Simulation summary

Q: What does HSE06 hybrid DFT give for Bi4CrO18Si5 (Pm, monoclinic)?
A: The volume is 14 Å³/atom.

Task: estimate the HSE06 hybrid DFT result for CdCu2GeS3Te (Cm, monoclinic).
Answer: formation energy -0.4 eV/atom